r²SCAN+rVV10 run on Sr4PdCd3 [P4/mmm] finished: formation energy = -0.4 eV/atom